the reaction hfac* + NH3* → Hhfac* + NH2* on Rh(111), Hhfac: hexafluoroacetylacetone (enol), hfac: hexafluoroacetylacetonate by harmonic transition-state theory on rev-vdW-DF2 (remark: this method missed its lab check on barriers) => base-10 logarithm of the per-site reverse rate constant in s⁻¹ at 300 °C and unit coverages 8.4
splitting off of C from adsorbed CHC, leaving adsorbed CH, on Si-terminated tetragonal WSi2(112) by harmonic transition-state theory on rev-vdW-DF2 (remark: this method missed its lab check on barriers; the surface itself rearranges; a much lower path may exist) => base-10 logarithm of the per-site reverse rate constant in s⁻¹ at 300 °C and unit coverages -0.2
reaction Ru(C2H5)Cp(CO)* → Ru(C2H5)(CO)* + (Cp)* on Ru(10-11) by harmonic transition-state theory on rev-vdW-DF2 (remark: this method missed its lab check on barriers; the barrier may be far too high, as the path may not begin at the reactant's lowest pose; the path may not begin at the reactant's pose) => base-10 logarithm of the per-site reverse rate constant in s⁻¹ at 300 °C and unit coverages 0.8
COH* → OH* + C* on Al/Sc-terminated Al3Sc(111) by harmonic transition-state theory on r²SCAN+rVV10//rev-vdW-DF2 (remark: the same calculation in rev-vdW-DF2 missed its lab check on barriers; an adsorbed atom has sunk below the surface; no saddle, as the path falls straight to the products) => base-10 logarithm of the per-site reverse rate constant in s⁻¹ at 300 °C and unit coverages -11.9
CHCHCHCHC* → CHCHCH* + CHC* reaction on silicon-terminated PtSi(011) (axes b < a < c) by harmonic transition-state theory on r²SCAN+rVV10//rev-vdW-DF2 (remark: the same calculation in rev-vdW-DF2 missed its lab check on barriers) => base-10 logarithm of the per-site reverse rate constant in s⁻¹ at 300 °C and unit coverages 0.9
reaction Al(acac)(CH3)2* → Al(acac)(CH3)* + CH3* on Al/Co-terminated CoAl(110), acac: acetylacetonate by harmonic transition-state theory on RPBE//rev-vdW-DF2 (remark: the program warned about an electronic state) => base-10 logarithm of the per-site reverse rate constant in s⁻¹ at 300 °C and unit coverages 6.4, log10 of the reaction probability per gas-surface collision at 300 °C -14.2
loss of one F atom from adsorbed MoF5 to the Mo(110) surface, leaving MoF4* and F*, at a boron precoverage of 23.2 atoms per nm², surface cell area 1.12 nm² by harmonic transition-state theory on RPBE//rev-vdW-DF2 (remark: an adsorbed state may be short-lived; a ligand has nearly left the adsorbed molecule; the saddle has no imaginary mode on a rigid slab) => base-10 logarithm of the per-site reverse rate constant in s⁻¹ at 300 °C and unit coverages 0.0
COH(ads) → CO(ads) + H(ads) on Al-terminated Al3Ta(110) by harmonic transition-state theory on RPBE//rev-vdW-DF2 (remark: a lower minimum than the products' lies just after the saddle) => base-10 logarithm of the per-site reverse rate constant in s⁻¹ at 300 °C and unit coverages 0.3
formation of SiH3SiH2* and HI* from Si2H6* and I* on Si-terminated MoSi2(10-11) (hexagonal phase) by harmonic transition-state theory on rev-vdW-DF2 (remark: this method missed its lab check on barriers; a bond is so stretched that an adsorbate may be little more than its pieces; the surface itself rearranges) => base-10 logarithm of the per-site reverse rate constant in s⁻¹ at 300 °C and unit coverages 5.1
the reaction SiH3OC(CH3)(CHC(CH3)(O))* → acac* + SiH3* on Ru/Si-terminated CsCl-type RuSi(110), acac: acetylacetonate by harmonic transition-state theory on RPBE//rev-vdW-DF2 (remark: it probably has a faster way to split) => base-10 logarithm of the per-site reverse rate constant in s⁻¹ at 300 °C and unit coverages 3.7, log10 of the reaction probability per gas-surface collision at 300 °C -13.3
reaction Cu(cyclo[CH2CH2CHCHCH2CHCHCH])(hfac)* → Cu(hfac)* + cyclo[CH2CH2CHCHCH2CHCHCH]* on Al-terminated θ-CuAl2(001), hfac: hexafluoroacetylacetonate by harmonic transition-state theory on RPBE//rev-vdW-DF2 (remark: the saddle has no imaginary mode on a rigid slab; further bonds break past the saddle) => base-10 logarithm of the per-site reverse rate constant in s⁻¹ at 300 °C and unit coverages -1.6
dissociation step Mo(NH)I3(ad) → MoI3(ad) + NH(ad) on β-Mo2N(001) with mixed Mo/N termination by harmonic transition-state theory on r²SCAN+rVV10//rev-vdW-DF2 (remark: the same calculation in rev-vdW-DF2 missed its lab check on barriers; only an estimate, as no saddle converged) => base-10 logarithm of the per-site reverse rate constant in s⁻¹ at 300 °C and unit coverages 8.7
*CH2NH2 → *CH2 + *NH2 on the Si-terminated (10-12) facet of TaSi2 by harmonic transition-state theory on rev-vdW-DF2 (remark: this method missed its lab check on barriers; the surface itself rearranges) => base-10 logarithm of the per-site reverse rate constant in s⁻¹ at 300 °C and unit coverages -4.6
the reaction Si2H6* → SiH3SiH2* + H* on Ir(111) precovered with 3.1 acac per nm², 1.61 nm² cell, acac: acetylacetonate by harmonic transition-state theory on optB88-vdW//rev-vdW-DF2 (remark: the same calculation in rev-vdW-DF2 missed its lab check on clean surfaces' barriers; the layer rearranges into a lower form than its reference; the layer rearranges into a higher form than its reference, and a lower one may exist; the layer has a lower arrangement that the search missed; the barrier may be too high, as the path starts above the reactants' lowest state; the search may have missed a lower arrangement of the layer; the saddle is mainly another motion than the bond's breaking) => base-10 logarithm of the per-site reverse rate constant in s⁻¹ at 300 °C and unit coverages -1.9
the reaction SiHI3* → SiHI2* + I* on Si-terminated C49-TiSi2(021) (axes a < c < b) by harmonic transition-state theory on r²SCAN+rVV10//rev-vdW-DF2 (remark: the same calculation in rev-vdW-DF2 missed its lab check on barriers; the surface itself rearranges; the saddle is mainly another motion than the bond's breaking) => base-10 logarithm of the per-site reverse rate constant in s⁻¹ at 300 °C and unit coverages -4.5
*Nb(CH3O)4 → *Nb(CH3O)3 + *CH3O on the Si-terminated (10-12) facet of NbSi2 by harmonic transition-state theory on rev-vdW-DF2 (remark: this method missed its lab check on barriers; no saddle was found on the path) => base-10 logarithm of the per-site reverse rate constant in s⁻¹ at 300 °C and unit coverages 7.8
reaction SiCl2N(C(CH3)(NCH3))(CH3)* → SiClN(C(CH3)(NCH3))(CH3)* + Cl* on Sc/Si-terminated ScSi(010) (axes c < a < b) by harmonic transition-state theory on rev-vdW-DF2 (remark: this method missed its lab check on barriers; the program warned about an electronic state) => base-10 logarithm of the per-site reverse rate constant in s⁻¹ at 300 °C and unit coverages 1.5
reaction of adsorbed NH with adsorbed O to give adsorbed OH and adsorbed N on the Al-terminated (100) surface of RuAl by harmonic transition-state theory on r²SCAN+rVV10//rev-vdW-DF2 (remark: the same calculation in rev-vdW-DF2 missed its lab check on barriers) => base-10 logarithm of the per-site reverse rate constant in s⁻¹ at 300 °C and unit coverages 9.5
the reaction NH3* + F* → NH2* + HF* on Al-terminated γ-TiAl(110) by harmonic transition-state theory on optB88-vdW//rev-vdW-DF2 (remark: the same calculation in rev-vdW-DF2 missed its lab check on barriers) => base-10 logarithm of the per-site reverse rate constant in s⁻¹ at 300 °C and unit coverages 8.0
reaction Ni(Cp)* → Ni* + (Cp)* on Al/Ni-terminated NiAl(110) precovered with 12.8 Al per nm², surface cell area 0.94 nm² by harmonic transition-state theory on r²SCAN+rVV10//rev-vdW-DF2 (remark: the same calculation in rev-vdW-DF2 missed its lab check on clean surfaces' barriers; the surface itself rearranges; the barrier may be too high, as the path starts above the reactants' lowest state; the saddle is mainly another motion than the bond's breaking) => base-10 logarithm of the per-site reverse rate constant in s⁻¹ at 300 °C and unit coverages 1.4
the reaction acac* + O* → CH3C(O)CHC(CH2)O* + OH* on Cu(111), acac: acetylacetonate by harmonic transition-state theory on RPBE//rev-vdW-DF2 => base-10 logarithm of the per-site reverse rate constant in s⁻¹ at 300 °C and unit coverages 10.3
*WOBr4 → *WBr4 + *O over W(110) by harmonic transition-state theory on optB88-vdW//rev-vdW-DF2 (remark: the same calculation in rev-vdW-DF2 missed its lab check on barriers; only an estimate, as no saddle converged; a reactant or product has no intact minimum) => base-10 logarithm of the per-site reverse rate constant in s⁻¹ at 300 °C and unit coverages 0.9
the reaction PH* → H* + P* on Ni-terminated δ-Ni2Si(100) (axes b < a < c) by harmonic transition-state theory on optB88-vdW//rev-vdW-DF2 (remark: the same calculation in rev-vdW-DF2 missed its lab check on barriers; the surface itself rearranges) => base-10 logarithm of the per-site reverse rate constant in s⁻¹ at 300 °C and unit coverages 9.2
formation of 2 CH3* from C2H6* on the Si termination of TiSi(210) (cell axes ordered b < c < a) by harmonic transition-state theory on RPBE//rev-vdW-DF2 => base-10 logarithm of the per-site reverse rate constant in s⁻¹ at 300 °C and unit coverages -3.2, log10 of the reaction probability per gas-surface collision at 300 °C -28.3